Calculated properties

- Mg2Pt3Si (R-3m): PBEsol elastic constant C33 312.8 GPa, elastic constant C44 48.66 GPa, ν (Hill average) 0.307, polycrystalline longitudinal elastic wave velocity v_l 4.808 km s⁻¹, polycrystalline transverse sound velocity 2.536 km s⁻¹, Θ_D (elastic) 335.9 K